Simulation summary

With r²SCAN+rVV10, we obtain for AsCu₂F (space group No. 4) a heat of formation of -0.71 eV/atom. With r²SCAN+rVV10, we obtain for TeSeO (space group P21) a heat of formation of -0.54 eV/atom. In experiments on FeO (Fm-3m), the formation enthalpy is -272 kJ/mol. With r²SCAN+U, we obtain for FeO (space group No. 40) a heat of formation of -1.40 eV/atom. Calculations on BaGa₃La₅ (space group No. 26) with r²SCAN yield a heat of formation of -0.46 eV/atom. Calculations on CaSn₂ (space group No. 194) with r²SCAN+rVV10 yield a heat of formation of -0.47 eV/atom. With r²SCAN, we obtain for BClK₄N₂ (space group No. 14) a heat of formation of -0.94 eV/atom. Calculations on BaN₄WZr (space group No. 62) with r²SCAN yield a heat of formation of -1.23 eV/atom. Calculations on AgInSe₄Zn₂ (space group No. 7) with r²SCAN+rVV10 yield a heat of formation of -0.65 eV/atom.